Calculated properties

scandium trialuminide (Pm-3m, no. 221), AuCu₃-type structure, shear strain on (001) in [100], with all other stresses allowed to relax by r²SCAN (remark: this method missed its lab check; in r2SCAN an instability sets in before the peak; the crystal gives way abruptly) -> ideal shear strength (first peak of the true stress) 11.5 GPa